compound; space group; functional; result
Ta4Nb2C3P3; C2/c; r2SCAN; "mean Bader basin volume V_Bader of Ta 12.0 Å3; mean Bader basin volume V_Bader of Nb 12.1 Å3; mean Bader basin volume V_Bader of C 11.7 Å3; mean Bader basin volume V_Bader of P 18.4 Å3"
Ni3Al2B2 (nickel aluminum boride); Cmmm, orthorhombic; r2SCAN; "electric field gradient V_zz at Al 0.24 ×10²¹ V/m²; asymmetry parameter of the electric field gradient at Al 0.89; magnitude of e²qQ/h at the Al site 0.848 MHz; frequency of the uppermost Al NQR line 0.228 MHz; electric field gradient V_zz at B -0.92 ×10²¹ V/m²; asymmetry parameter of the electric field gradient at B 0.49"
La2NiPt6Ge (lanthanum nickel platinum germanide); C2/m, monoclinic; r2SCAN; "volume-normalized absorption cross section of a small nanosphere in water (400–700 nm) 15 μm²/μm³; volume-normalized absorption cross section of a small nanosphere in water (700–1350 nm) 3.9 μm²/μm³"
Mg-Cu-Zn compound Mg4Cu2Zn; R-3m, rhombohedral; r2SCAN; "volume-normalized absorption cross section of a small nanosphere in water (400–700 nm) 11 μm²/μm³; volume-normalized absorption cross section of a small nanosphere in water (700–1350 nm) 3.2 μm²/μm³"